Ca2AgGaF8 [Cmmm, orthorhombic]
functional: r²SCAN shifted to the HSE06 gap
refractive index at long wavelengths: 1.47
electronic permittivity: 2.16
refractive index at 589 nm: 1.48
birefringence at long wavelengths: 0.025
birefringence at 589 nm: 0.026
Abbe number: 77

Bi2InO6 [P321, trigonal]
functional: DFT-r2SCAN
density: 8.44 g/cm³

TiBiH [P4/nmm]
functional: r²SCAN+rVV10
net spin moment (with spin-orbit coupling): 0.07 μB per formula unit

Ti3NiRh2Ga3 [P-62m, hexagonal]
functional: DFT-r2SCAN
mean Bader basin volume (Ti): 10.0 Å³
mean Bader basin volume (Ni): 14.3 Å³
mean Bader basin volume (Rh): 20.3 Å³
mean Bader basin volume (Ga): 15.0 Å³

Ba2AuNpS5 [Cmc2_1, orthorhombic]
functional: r²SCAN+rVV10
volume: 25.8 Å³ per atom

Y2Zn5Ga [Cmcm]
functional: DFT-r2SCAN
interband ε2 (3 eV): 13
interband ε2 (5 eV): 7.9

BaCo2Sn2O7 [C2/m, monoclinic]
functional: r²SCAN+U
nearest neighbours (Sn–O): 2.02 Å
nearest neighbours (Co–O): 2.09 Å
nearest neighbours (Ba–O): 2.94 Å

Cs2Ca(SeO3)2 [R-3m]
functional: DFT-HSE06
calculated band gap: 5.87 eV

titanium niobate (TiNb2O7) [Cm, monoclinic]
functional: DFT-r2SCAN
density: 4.29 g/cm³
experiment: TiNb2O7 (monoclinic, C2/m): density 4.34 g/cm³

Rb2NbTe2S [P-1, triclinic]
functional: r²SCAN+rVV10
mean Bader basin volume (Rb): 30.5 Å³
mean Bader basin volume (Nb): 17.3 Å³
mean Bader basin volume (Te): 58.6 Å³
mean Bader basin volume (S): 35.7 Å³

NaCoMnSe3 [P2_1/m, monoclinic]
functional: DFT-r2SCAN
mean Bader charge (Na): 0.87 e
mean Bader charge (Co): 0.71 e
mean Bader charge (Mn): 1.17 e
mean Bader charge (Se): -0.92 e

BaV6O11 [Cmcm, orthorhombic]
functional: DFT-HSE06
sizes of the largest moments within atomic spheres (V): 1.50 μB

RhPd2Cu [P4/mmm]
functional: DFT-r2SCAN
permittivity at 633 nm (ε1): -18
permittivity at 633 nm (ε2): 24

α-VO(HPO4)·2H2O
functional: r²SCAN+U+rVV10
electron effective mass: 3.90 electron masses

Ba2Co3F10 [C2/m]
functional: r²SCAN+U
log moment slope with log volume: 0.02
hydrostatic bulk modulus: 74.1 GPa

La2Zn7Sn [P-4m2, tetragonal]
functional: DFT-r2SCAN
calculated band gap: 0.00 eV